Pb3SnO [Pm-3m] was studied in DFT (PBEsol), where its lowest optical phonon at the zone centre (negative if imaginary) equals 31.65 cm⁻¹. Within PET-MAD-S 1.6 (machine-learned potential), Li$_5$HCl$_4$ [I4/mmm] is found to have a lowest optical phonon at the zone centre (negative if imaginary) of -230.0 cm⁻¹. MgCd$_3$Se$_2$Te$_2$ [Cmmm] was studied in DFT (PBEsol), where its lowest optical phonon at the zone centre (negative if imaginary) equals -54.40 cm⁻¹, its reflectance at 589 nm equals 38.41 %, its refractive index at 589 nm equals 4.151, its extinction coefficient at 589 nm equals 0.651, its refractive index at 193 nm equals 1.521 and its extinction coefficient at 193 nm equals 1.850. Within SevenNet-l3i5 (machine-learned potential), Mn$_3$Co$_4$Ge [P4/mmm] (remark: doubtful: it relaxed to a cell whose proportions differ from the given one's by over 8%) is found to have a lowest optical phonon at the zone centre (negative if imaginary) of 92.78 cm⁻¹. Within DFT (r2SCAN), Cs$_5$AuAs$_2$ [R$\bar{3}$m] is found to have a lowest optical phonon at the zone centre (negative if imaginary) of 28.65 cm⁻¹. YMnSb$_2$ [P4/nmm] was studied in PET-OMat-S (machine-learned potential), where its lowest optical phonon at the zone centre (negative if imaginary) equals 61.39 cm⁻¹. Fe$_{10}$AlGa$_5$ [Immm] was studied in PET-OMat-S (machine-learned potential), where its lowest optical phonon at the zone centre (negative if imaginary) equals 90.90 cm⁻¹. Within PET-MAD-S 1.6 (machine-learned potential), lithium hexafluoroplumbate [P321] is found to have a lowest optical phonon at the zone centre (negative if imaginary) of 45.38 cm⁻¹. Within PET-OMAD-S (machine-learned potential), Hf$_3$AlN$_2$ [Immm] is found to have a lowest optical phonon at the zone centre (negative if imaginary) of -53.20 cm⁻¹. CeCo2Ga2 [I4/mmm] was studied in DFT (PBEsol), where its lowest optical phonon at the zone centre (negative if imaginary) equals 84.07 cm⁻¹. Within hybrid DFT (HSE06), YPd$_2$Al$_3$ [P6/mmm] is found to have a lowest optical phonon at the zone centre (negative if imaginary) of 126.1 cm⁻¹. Within SevenNet-0 (machine-learned potential), Ti6Al2C [Fm-3m] is found to have a lowest optical phonon at the zone centre (negative if imaginary) of 82.24 cm⁻¹. Rb$_2$GeSb$_2$ [Ibam] was studied in SevenNet-0+D3(BJ) (machine-learned potential), where its lowest optical phonon at the zone centre (negative if imaginary) equals 37.87 cm⁻¹. Within EAM (force field), CoAgAl6 [P-6m2] is found to have a lowest optical phonon at the zone centre (negative if imaginary) of -32.71 cm⁻¹. GaAl4P5 [I-4m2] was studied in GFN1-xTB (tight binding), where its lowest optical phonon at the zone centre (negative if imaginary) equals 79.87 cm⁻¹. CoCuAl [P3m1] was studied in PET-OMat-S (machine-learned potential), where its lowest optical phonon at the zone centre (negative if imaginary) equals 69.99 cm⁻¹.